Calculations on an Y substitutional on La (Y_La) in A-La₂O₃ (global-minimum configuration found for each charge state) with HSEsol (remark: not checked against measurements) yield a (+/0) charge transition level above the VBM of 0.35 eV, a pressure coefficient of ε(+1/0) − E_V of -22 meV/GPa and a shift per unit pressure of the (+1/0) trap depth measured from the conduction band edge, E_C − E_T of 23 meV/GPa. Calculations on a W interstitial (Wᵢ) in ordered In₀.₁₂₅Al₀.₈₇₅N in No. 8 (ordered phase of the alloy) with HSE06 (remark: a lower state may be missing; spin-orbit coupling matters here, and is left out; less sure for a partly filled d or f shell; the host's gap may be too narrow; this method missed its lab check) yield a (+/0) charge transition level above the VBM of 4.18 eV and a (+/0) charge transition level below the CBM of 0.37 eV. With r2SCAN, we obtain for an Cu atom dissolved interstitially in amorphous As₂Se₃ (averaged over cells with only the lowest-energy site of each counted) (remark: not checked against measurements; a learned potential made the glass; the guest binds to a flaw of the glass in some cells) a (+/-) charge transition level above the VBM of 0.66 eV. Experiment gives GaAs (F-43m) a defect level above the valence band of 0.79 eV (for Cr, single acceptor) and a defect level below the conduction band of 0.84 eV (for Cr, acceptor, approximate). Calculations on a Cr substitutional on Ga (Cr_Ga) in GaAs (net magnetization 3 μB (q = 0), 4 μB (q = -1)) with HISS (remark: this method missed its lab check) yield a (0/-) charge transition level above the VBM of 0.53 eV and a (0/-) charge transition level below the CBM of 1.19 eV. With HSE06, we obtain for Cr substitutional at the Zr site of freestanding single-layer 1T-ZrS₂ (remark: the defect holds the carrier little better than the perfect sheet does; such values missed their lab check) a (2+/+) charge transition level above the VBM of -0.38 eV, a (2+/+) charge transition level below the CBM of 2.44 eV and a defect level ε(+2/+1) with respect to the vacuum level of -7.49 eV. With DD-RSH-CAM, we obtain for Rh on Al's site in zinc-blende AlAs in F-43m (remark: less sure for a partly filled d or f shell; a charge may not be stable) a (-/2-) charge transition level above the VBM of 2.15 eV and a (-/2-) charge transition level below the CBM of 0.09 eV. Calculations on a Ca substitutional on W (Ca_W) in WO₃ in No. 14 with HSE06 (remark: the host's gap is unsure) yield a (2-/4-) charge transition level above the VBM of 1.80 eV and a (2-/4-) charge transition level below the CBM of 1.31 eV. Calculations on a Li substitutional on Ga (Li_Ga) in GaN (net magnetization 3 μB (q = +1), 2 μB (q = 0)) with r2SCAN (remark: the same atoms are lower as another defect; the spin is unsure; one charge would lose its carrier to a band; this method missed its lab check) yield a (+/0) charge transition level above the VBM of -0.11 eV and a (+/0) charge transition level below the CBM of 2.48 eV. Calculations on a C interstitial (Cᵢ) in monoclinic HfO₂ (net magnetization 1 μB (q = +1), 0 μB (q = 0)) with HISS (remark: this method missed its lab check) yield a (+/0) charge transition level above the VBM of 4.35 eV and a (+/0) charge transition level below the CBM of 2.22 eV. Calculations on a Cd substitutional on Ta (Cd_Ta) in B-Ta₂O₅ in No. 15 with r²SCAN with HSE06 band edges (remark: a charge may not be stable; the host's gap is unsure; the carriers probably lie mostly on the host's atoms) yield a (3+/2+) charge transition level above the VBM of 0.76 eV, a (3+/2+) charge transition level below the CBM of 3.98 eV, a (2+/+) charge transition level above the VBM of 0.83 eV and a (2+/+) charge transition level below the CBM of 3.91 eV. Calculations on Se vacancy in freestanding monolayer 1T-SnSe₂ with r²SCAN+rVV10+SOC (remark: a carrier spreads over the cell; such values missed their lab check) yield a (2+/+) charge transition level above the VBM of 0.16 eV, a (2+/+) charge transition level below the CBM of 0.92 eV, a defect level ε(+2/+1) with respect to the vacuum level of -6.14 eV, a (+/0) charge transition level above the VBM of 0.59 eV, a (+/0) charge transition level below the CBM of 0.48 eV and a defect level ε(+1/0) with respect to the vacuum level of -5.70 eV. With r2SCAN, we obtain for N-doped amorphous In-Zn-O (one N_O, In:Zn = 1:3) (mean value over the sites) (remark: a learned potential made the glass; not checked against measurements, and a related check on crystals missed) a (+/-) charge transition level above the VBM of 0.50 eV.